According to ωB97M-V//PBE0-D3(BJ), the gas-phase reaction B(nBu)Cl2 → BCl2 + nBu (remark: not checked against measurements) has a bond strength as the dissociation enthalpy at T = 298 K of 439.7 kJ/mol, a Gibbs free energy of reaction at 298 K and 1 bar of 383 kJ/mol, a Gibbs free energy of reaction at 500 K and 1 bar of 342 kJ/mol and a Gibbs free energy of reaction at 700 K and 1 bar of 302 kJ/mol.

According to scalar-relativistic LDA, the Cs–Os pair (neutral atoms, isolated) (lowest state found, head-on (180° c.m. scattering), c.m. energies) (remark: not checked against measurements; lacks spin-orbit coupling, which matters here) has a distance of closest approach at 1 eV of 1.980 angstrom, a distance of closest approach at 3 eV of 1.891 angstrom, a distance of closest approach at 10 eV of 1.727 angstrom, a distance of closest approach at 30 eV of 1.524 angstrom and a distance of closest approach at 100 eV of 1.262 angstrom.

At the ωB97M-V/SMD//B3LYP-D4 with 12 explicit outer waters plus a DLPNO-CCSD(T) correction found without them level, the substitution step from [Si(OH)₄] + C₆H₈O₇ to [Si(C₆H₆O₇)(OH)₂(H₂O)] + H₂O in water (ligand, in any protonation state: citrate) (remark: not checked against measurements, and ωB97M-V/SMD's mean absolute error on binding constants is 1.8 log units) shows a logarithmic equilibrium constant log K at 25 °C of 0.0.

At the r²SCAN with semicore states level, an O atom (bonded to 2 In and 2 Zn at 1.94 to 2.20 Å) in amorphous InGaZnO4 (cooled at 3 K/ps) (defect-free, quenched sample 2) (remark: such values missed their lab check; a learned potential made the glass) shows a nuclear quadrupole coupling constant C_Q of ¹⁷O of -2.62 MHz.

At the r2SCAN level, Al/Zr-terminated D023 Al3Zr(110) with a flat, clean surface (p(1×1) cell) shows a top-layer relaxation (negative inward) of -3.9 %.

According to rev-vdW-DF2, atomic H adsorbed on Al/Sc-terminated Al3Sc(111) precovered with 14.6 N per nm² (1.16 nm² cell) (remark: the surface itself rearranges; the layer rearranges into a lower form than its reference; may include a further rebuilding of the surface) has a shortest H–Al bond length between adsorbate and surface of 1.80 angstrom.

At the r²SCAN-D4//ωB97X-D3(BJ) level, the gas-phase silylation TaBr5 + SiH4 → Ta(SiH3)Br4 + HBr (remark: not checked against measurements) shows an enthalpy of reaction at 298 K of 120.1 kJ/mol.

According to r²SCAN on r²SCAN+rVV10 geometries, a surface Si atom (bonded to 4 O; 2.8 Å below the surface's top heavy atom; one of 4 alike) of α-cristobalite SiO2(101) with 4.9 OCH3 per nm² has an initial-state Bader charge of Si (no core hole) of 3.23 e and a q_Bader(Si) with the core hole (hole charge included) of 3.50 e.

At the r²SCAN+rVV10//rev-vdW-DF2 level, SiH₃Br* on Si-terminated t-WSi₂(112) (remark: the same calculation in rev-vdW-DF2 missed its lab check on binding energies) shows a harmonic ΔG_ads at 200 °C, 10 Pa of 0.70 eV, a harmonic ΔG_ads at 300 °C, 10 Pa of 0.92 eV and a harmonic ΔG_ads at 400 °C, 10 Pa of 1.14 eV.

At the r²SCAN-D4//ωB97X-D3(BJ) level, the SnCl₂(OSiH₃) + Cl channel of gas-phase SnCl₃(OSiH₃) dissociation (remark: not checked against measurements) shows a bond dissociation energy (BDE) at 0 K of 3.51 eV.

According to PBEsol ΔSCF on r²SCAN+rVV10 geometries, a Cl atom (in BCl2; bonded to B; Cl-B 1.75 Å) of reacted BCl3 (split into BCl2 (on O) and Cl (on Al)) on a-Al₂O₃ (7.2 F/nm²) (adsorbed at an areal density of 0.90/nm²) (remark: its lab check passed, but had no case like this; one small patch, and a learned potential made the glass; the surface is metastable, as it has a lower form; other products may be lower) has a Cl 2p3/2 core ionization energy (relative to the vacuum level of the surface with no adsorbate, calibrated using one experimental peak) of 205.90 eV.

At the PBE0-D3(BJ) level, gaseous TaHI4 shows an interatomic distance between the central tantalum atom and the hydrogen atom of the ligand of 1.715 angstrom, a shortest Ta–I bond distance between the central atom and a ligand of 2.621 angstrom, a longest center-to-ligand Ta-I distance of 2.651 angstrom, an IAO net atomic charge on the central tantalum atom of 0.77 e and a Bader charge of the central Ta atom of 1.95 e.